Computed values

- low-density a-InGaZnO$_4$ (ρ = 5.24 g/cm³), Ga atom (bonded to 4 O at 1.82 to 1.89 Å) (the highest in coupling of 3 such), undefected host, quenched structure no. 7: HSE06 on r2SCAN geometries (remark: such values missed their lab check; a learned potential made the glass) ⁷¹Ga NMR quadrupolar coupling parameter C_Q 35.3 MHz